lanthanum palladium platinum antimonide (La2Pd3Pt9Sb2) (space group I4/mmm) by MS1 (remark: doubtful: it includes the strain energy of another functional's geometry) → energy of mixing from LaPd6Sb and LaPt6Sb in the P4/mmm structure -25.13 meV/atom